Simulation summary

Calculations on a layer of F adatoms on the Si-terminated (101̄1) surface of hexagonal MoSi₂ (slab cell with a surface area of 1.07 nm²) with r2SCAN+rVV10//rev-vdW-DF2 (remark: not checked against measurements; the surface itself rearranges; lies above a mixture of thinner and denser layers in rev-vdW-DF2) yield a mean formation energy per adsorbate (5.6 per nm², against F2(g)) of -4.17 eV.
Calculations on an adlayer of EtCp on Al/Ni-terminated NiAl(110) (slab cell with a surface area of 1.64 nm²) with rev-vdW-DF2 (remark: not checked against measurements; lies above a mixture of thinner and denser layers in rev-vdW-DF2) yield a mean formation energy per adsorbate (3.0 per nm², against CH4(g) and H2(g)) of 6.73 eV.
With RPBE//rev-vdW-DF2, we obtain for an overlayer of SiH species on the ScSi(010) slab terminated by both Sc and Si atoms (bulk axes c < a < b) (slab cell with a surface area of 1.16 nm²) (remark: not checked against measurements; the program warned about an electronic state) a mean formation energy per adsorbate (12.0 per nm², against SiH4(g) and H2(g)) of 0.18 eV and a mean formation energy per adsorbate (13.8 per nm², against SiH4(g) and H2(g)) of 0.29 eV.
With rev-vdW-DF2, we obtain for Al(CH₃)-covered Al/Ir-terminated IrAl(110) (slab cell with a surface area of 1.02 nm²) (remark: not checked against measurements) a mean formation energy per adsorbate (8.8 per nm², against Al(s), CH4(g) and H2(g)) of -0.63 eV and a mean formation energy per adsorbate (9.8 per nm², against Al(s), CH4(g) and H2(g)) of -0.38 eV.
With r2SCAN+rVV10//rev-vdW-DF2, we obtain for C overlayer of adatoms on Si-terminated NbSi₂(101̄2) (slab cell with a surface area of 1.53 nm²) (remark: not checked against measurements; the surface itself rearranges; at best metastable in rev-vdW-DF2; lies above a mixture of thinner and denser layers in rev-vdW-DF2) a mean formation energy per adsorbate (7.8 per nm², against CH4(g) and H2(g)) of 2.38 eV, a mean formation energy per adsorbate (9.1 per nm², against CH4(g) and H2(g)) of 2.47 eV and a mean formation energy per adsorbate (9.8 per nm², against CH4(g) and H2(g)) of 2.48 eV.
Calculations on an adlayer of OH on Al-terminated θ-CuAl2(001) (1.46 nm² cell) with r2SCAN+rVV10//rev-vdW-DF2 (remark: not checked against measurements; the surface itself rearranges; lies above a mixture of thinner and denser layers in rev-vdW-DF2) yield a mean formation energy per adsorbate (5.5 per nm², against H2O(g) and H2(g)) of -1.63 eV and a mean formation energy per adsorbate (8.2 per nm², against H2O(g) and H2(g)) of -1.68 eV.
Calculations on atomic Co on the Co/Si-terminated CoSi(100) surface (slab cell with a surface area of 1.17 nm²) with optB88-vdW//rev-vdW-DF2 (remark: not checked against measurements; lies above a mixture of thinner and denser layers in rev-vdW-DF2; may be far too high, as forms that rebuild the surface were set aside) yield a mean formation energy per adsorbate (12.8 per nm², against Co(s)) of 0.54 eV.
Calculations on atomic N adlayer on Mo(111) (slab cell with a surface area of 1.2 nm²) with r2SCAN+rVV10//rev-vdW-DF2 (remark: the surface itself rearranges) yield a mean formation energy per adsorbate (8.3 per nm², against N2(g)) of -1.60 eV, a mean formation energy per adsorbate (11.6 per nm², against N2(g)) of -1.42 eV, a mean formation energy per adsorbate (14.1 per nm², against N2(g)) of -1.29 eV, a mean formation energy per adsorbate (17.5 per nm², against N2(g)) of -1.02 eV, a mean formation energy per adsorbate (19.1 per nm², against N2(g)) of -0.92 eV and a mean formation energy per adsorbate (20.0 per nm², against N2(g)) of -0.88 eV.
Calculations on an adlayer of hfac on Ir(211) (1.82 nm² cell, hfac: hexafluoroacetylacetonate) with optB88-vdW//rev-vdW-DF2 (remark: not checked against measurements) yield a mean formation energy per adsorbate (0.5 per nm², against H2O(g), CH4(g), HF(g) and H2(g)) of 7.41 eV, a mean formation energy per adsorbate (1.1 per nm², against H2O(g), CH4(g), HF(g) and H2(g)) of 7.35 eV, a mean formation energy per adsorbate (1.6 per nm², against H2O(g), CH4(g), HF(g) and H2(g)) of 7.46 eV, a mean formation energy per adsorbate (2.2 per nm², against H2O(g), CH4(g), HF(g) and H2(g)) of 7.61 eV and a mean formation energy per adsorbate (2.7 per nm², against H2O(g), CH4(g), HF(g) and H2(g)) of 7.92 eV.
Calculations on an adlayer of atomic Si on Si-terminated HfSi(210) (axes b < c < a) (1.07 nm² cell) with RPBE//rev-vdW-DF2 (remark: not checked against measurements; lies above a mixture of thinner and denser layers in rev-vdW-DF2) yield a mean formation energy per adsorbate (3.7 per nm², against SiH4(g) and H2(g)) of 0.05 eV, a mean formation energy per adsorbate (5.6 per nm², against SiH4(g) and H2(g)) of 0.07 eV, a mean formation energy per adsorbate (7.5 per nm², against SiH4(g) and H2(g)) of 0.07 eV, a mean formation energy per adsorbate (9.4 per nm², against SiH4(g) and H2(g)) of 0.02 eV, a mean formation energy per adsorbate (11.2 per nm², against SiH4(g) and H2(g)) of 0.02 eV and a mean formation energy per adsorbate (13.1 per nm², against SiH4(g) and H2(g)) of 0.01 eV.
Calculations on an adlayer of SiH on Si-terminated TaSi2(10-12) (1.53 nm² cell) with rev-vdW-DF2 (remark: not checked against measurements; the surface itself rearranges) yield a mean formation energy per adsorbate (7.9 per nm², against SiH4(g) and H2(g)) of -0.53 eV and a mean formation energy per adsorbate (11.8 per nm², against SiH4(g) and H2(g)) of -0.31 eV.
With RPBE//rev-vdW-DF2, we obtain for an adsorbed Cp layer on the Si-terminated Mo₃Si(110) surface (slab cell with a surface area of 1.35 nm²) (remark: not checked against measurements) a mean formation energy per adsorbate (5.2 per nm², against CH4(g) and H2(g)) of 7.64 eV and a mean formation energy per adsorbate (5.9 per nm², against CH4(g) and H2(g)) of 7.94 eV.
Calculations on CH adlayer on the Rh(111) surface (slab cell with a surface area of 1.01 nm²) with RPBE//rev-vdW-DF2 yield a mean formation energy per adsorbate (1.0 per nm², against CH4(g) and H2(g)) of 1.02 eV, a mean formation energy per adsorbate (4.0 per nm², against CH4(g) and H2(g)) of 1.06 eV, a mean formation energy per adsorbate (6.0 per nm², against CH4(g) and H2(g)) of 1.10 eV, a mean formation energy per adsorbate (7.9 per nm², against CH4(g) and H2(g)) of 1.15 eV, a mean formation energy per adsorbate (9.9 per nm², against CH4(g) and H2(g)) of 1.31 eV and a mean formation energy per adsorbate (11.9 per nm², against CH4(g) and H2(g)) of 1.45 eV.
Calculations on an adlayer of atomic Br on Mo/N-terminated β-Mo2N(001) (1.08 nm² cell) with r2SCAN+rVV10//rev-vdW-DF2 (remark: not checked against measurements) yield a mean formation energy per adsorbate (8.3 per nm², against Br2(g)) of -2.32 eV, a mean formation energy per adsorbate (9.3 per nm², against Br2(g)) of -2.20 eV and a mean formation energy per adsorbate (11.1 per nm², against Br2(g)) of -1.73 eV.
Calculations on Al-terminated γ-TiAl(110) bearing a CH₃O adlayer (slab cell with a surface area of 1.37 nm²) with r2SCAN+rVV10//rev-vdW-DF2 (remark: not checked against measurements; the surface itself rearranges; may be far too high, as forms that rebuild the surface were set aside; the slab's lower magnetic state isn't used) yield a mean formation energy per adsorbate (12.4 per nm², against CH4(g), H2O(g) and H2(g)) of 0.22 eV.
Calculations on an adlayer of CH3C on N-terminated ε-TaN(10-11) (1.12 nm² cell) with RPBE//rev-vdW-DF2 (remark: not checked against measurements) yield a mean formation energy per adsorbate (0.9 per nm², against CH4(g) and H2(g)) of 1.42 eV, a mean formation energy per adsorbate (3.6 per nm², against CH4(g) and H2(g)) of 1.48 eV, a mean formation energy per adsorbate (5.4 per nm², against CH4(g) and H2(g)) of 2.20 eV, a mean formation energy per adsorbate (6.3 per nm², against CH4(g) and H2(g)) of 2.45 eV and a mean formation energy per adsorbate (7.1 per nm², against CH4(g) and H2(g)) of 2.65 eV.